First-principles data

ordered Cd0.5Zn0.5S0.5Se0.5 [No. 156], strained +2.25% in shear between [0001] and [11-20] by DFT (PBE) → mean nearest-neighbor separation 2.485 Å, smallest first-neighbour distance of selenium 2.477 Å, longest center-to-vertex distance in the Se coordination polyhedron 2.622 Å
TiSn2S6, 2D slab, biaxial in-plane strain ε = +0.75% by DFT (PBEsol) → mean nearest-neighbor separation 2.496 Å, z_max − z_min of the atomic positions 2.941 Å, smallest first-neighbour distance of titanium 2.448 Å, longest center-to-vertex distance in the Ti coordination polyhedron 2.472 Å
ordered ZnSi0.5Ge0.5N2 [No. 7], +2% biaxial strain parallel to (001), zero out-of-plane strain by DFT (PBEsol) → mean nearest-neighbor separation 1.850 Å, smallest first-neighbour distance of zinc 2.036 Å, longest center-to-vertex distance in the Zn coordination polyhedron 2.079 Å
Sr2CuO2I2, 2D slab, biaxial in-plane strain ε = +1% by DFT (PBE) → mean nearest-neighbor separation 2.601 Å, z_max − z_min of the atomic positions 6.825 Å, smallest first-neighbour distance of iodine 3.386 Å, longest center-to-vertex distance in the I coordination polyhedron 3.412 Å
AuAgSn2 [Pmma], on the lattice of AuCuSn2 by DFT (PBEsol) → mean nearest-neighbor separation 2.722 Å, average Ag-site bond length (8 nearest neighbors) 2.745 Å
Ba2CaTi3O9 [No. 123], +1.5% biaxial strain parallel to (001), zero out-of-plane strain by DFT (PBE) → mean nearest-neighbor separation 2.157 Å, smallest first-neighbour distance of barium 2.858 Å, longest center-to-vertex distance in the Ba coordination polyhedron 2.897 Å
HgMnS2 [Cm], -2.4% biaxial strain in the (001) plane, other dimensions held by DFT (PBE) → mean nearest-neighbor separation 2.393 Å, smallest first-neighbour distance of sulfur 2.343 Å, longest center-to-vertex distance in the S coordination polyhedron 2.554 Å
HfSSe [R3m], on the lattice of MoSSe by PBE+D3(BJ) → mean nearest-neighbor separation 2.520 Å, average Hf-site bond length (6 nearest neighbors) 2.551 Å
WMoN2 [P3m1], -3% biaxial strain in the (0001) plane, other dimensions held by DFT (PBE) → mean nearest-neighbor separation 2.131 Å, smallest first-neighbour distance of nitrogen 2.109 Å, longest center-to-vertex distance in the N coordination polyhedron 2.212 Å
Pd5ZnSe [P4/mmm], on the lattice of Pd5CdSe by DFT (PBEsol) → mean nearest-neighbor separation 2.612 Å, average Zn-site bond length (12 nearest neighbors) 2.782 Å
Sr4Bi3 [No. 220], +2.4% strain along [111], no Poisson relaxation by DFT (PBEsol) → mean nearest-neighbor separation 3.382 Å, smallest first-neighbour distance of strontium 3.381 Å, longest center-to-vertex distance in the Sr coordination polyhedron 3.884 Å
CsLaNb2O7 [P4/mmm], +2.25% uniaxial strain along [001], other dimensions held by DFT (PBEsol) → mean nearest-neighbor separation 2.108 Å, smallest first-neighbour distance of lanthanum 2.675 Å, longest center-to-vertex distance in the La coordination polyhedron 2.743 Å
Rb4PdPtC4 [C2/m], +4.5% shear strain between [010] and [100] by DFT (PBEsol) → mean nearest-neighbor separation 2.149 Å, smallest first-neighbour distance of rubidium 3.113 Å, longest center-to-vertex distance in the Rb coordination polyhedron 3.974 Å
TiSe2O6 [P21/c], +1.6% biaxial strain in the (001) plane, other dimensions held by DFT (PBEsol) → mean nearest-neighbor separation 1.744 Å, smallest first-neighbour distance of oxygen 1.713 Å, longest center-to-vertex distance in the O coordination polyhedron 1.940 Å
rock-salt silver(I) chloride [No. 225], in the AgBr lattice by DFT (PBEsol) → mean nearest-neighbor separation 2.834 Å, average Cl-site bond length (6 nearest neighbors) 2.834 Å
1T-NbTe2 [P-3m1], +3% biaxial strain in the (0001) plane, other dimensions held by PBE+D3(BJ) → mean nearest-neighbor separation 2.813 Å, smallest first-neighbour distance of niobium 2.813 Å, longest center-to-vertex distance in the Nb coordination polyhedron 2.813 Å
AuNiPdGe [No. 156], in the AuNiPdSn lattice by DFT (PBEsol) → mean nearest-neighbor separation 2.556 Å, average Ge-site bond length (3 nearest neighbors) 2.363 Å
MoS2, sheet by DFT (PBEsol) → mean nearest-neighbor separation 2.390 Å, z_max − z_min of the atomic positions 3.116 Å, a 3.138 Å, average Mo-site bond length (6 nearest neighbors) 2.390 Å
Ge2CO6 [No. 5], in the Si2CO6 lattice by DFT (PBE) → mean nearest-neighbor separation 1.553 Å
MoReS3Se [No. 6], +3% biaxial strain parallel to (001), zero out-of-plane strain by PBE+D3(BJ) → mean nearest-neighbor separation 2.414 Å, smallest first-neighbour distance of sulfur 2.367 Å, longest center-to-vertex distance in the S coordination polyhedron 2.466 Å
ordered Sn0.125Ge0.875 [No. 38], +2% strain along [100], no Poisson relaxation by DFT (PBEsol) → mean nearest-neighbor separation 2.496 Å, smallest first-neighbour distance of tin 2.594 Å, longest center-to-vertex distance in the Sn coordination polyhedron 2.609 Å
Ti3MoS8 [No. 187], in the W3MoS8 lattice by PBE+D3(BJ) → mean nearest-neighbor separation 2.391 Å, average Ti-site bond length (6 nearest neighbors) 2.388 Å
RuCuAl [No. 74], in the CoCuAl lattice by DFT (PBEsol) → mean nearest-neighbor separation 2.459 Å, average Ru-site bond length (6 nearest neighbors) 2.357 Å
La2Sc2InN5 [No. 12], in the Y2Sc2InN5 lattice by DFT-LDA → mean nearest-neighbor separation 2.217 Å, average La-site bond length (6 nearest neighbors) 2.428 Å